Ni3AuSn2 [P-3m1]
functional: PET-OMat-S (machine-learned potential)
elastic constant C44: 25.55 GPa
Poisson's ratio (Hill average): 0.383
longitudinal speed of sound in a polycrystal: 3.988 km/s
transverse speed of sound in a polycrystal: 1.734 km/s
elastic Debye temperature: 235.3 K

In2V3TaC2 [P3m1, #156]
functional: PBEsol+SOC
density of states within about 0.2 eV of the Fermi level: 0.661 states/eV per atom